rev-vdW-DF2//PBE0-D3(BJ) gives the gas-phase reaction AlH2I → AlI + H2 (remark: not checked against measurements) a reaction enthalpy at 298 K of 50.9 kJ/mol.

r2SCAN-D4//ωB97X-D3(BJ) gives the gas-phase reaction Si(CH3)4 + HCOOH → Si(CH3)3(OCHO) + CH4 a reaction enthalpy at 298 K of -110.9 kJ/mol.

CCSD(T)//PBE0-D3(BJ) predicts that the gas-phase reaction Co(acac)(C2H4)2 + H2 → CoH(C2H4)2 + Hacac (acac: acetylacetonato) (remark: not checked against measurements; a ground state's spin is unsure) has a reaction enthalpy at 298 K of 164.4 kJ/mol.

RPBE//PBE0-D3(BJ) gives the gas-phase reaction Ir(MeCp)(chd) → IrH(chd) + cyclo[C(CH2)CHCHCHCH] (chd: 1,3-cyclohexadiene) (remark: not checked against measurements) a reaction enthalpy at 298 K of 278.3 kJ/mol.